Calculated properties

compound & functional & remark & result \\
\hline
gas-phase reaction Ta(OMe)5 + H2S → Ta(OMe)4(SH) + MeOH & ωB97M-V//PBE0-D3(BJ) & not checked against measurements; the saddle lies below the separated products; the barrier from the reactants' complex may be much higher & ΔH‡ (298 K), one step, relative to separated reactants 7.6 kJ mol⁻¹; Gibbs free energy of activation at 298 K and 1 bar (one step, relative to separated reactants) 56 kJ mol⁻¹; Gibbs free energy of activation at 500 K and 1 bar (one step, relative to separated reactants) 89 kJ mol⁻¹; Gibbs free energy of activation at 700 K and 1 bar (one step, relative to separated reactants) 122 kJ mol⁻¹ \\
the gas-phase silylation SiH3N(CH3)2 + SiH2Cl2 → SiH3SiHCl2 + HN(CH3)2 & PW6B95-D3(BJ)//ωB97X-D3(BJ) & not checked against measurements & singlet TS enthalpy relative to isolated reactants (T = 298 K) 131.6 kJ mol⁻¹ \\